Computed values

PBEsol run on SrMgRh4 (F-43m) finished: Poisson's ratio (Hill) = 0.376
EV93 run on CdPb2STe2 (#164), (11-20)-oriented surface, 6.5 Å film finished: E_vac − E_CBM = 3.39 eV